r2SCAN meta-GGA run on Rb4KCu3F12 in I4/mmm finished: maximum spin moment within an atomic sphere = 1.10 μ_B
r²SCAN+rVV10 run on LiTl3U2S6 in C2/m finished: maximum spin moment within an atomic sphere = 1.91 μ_B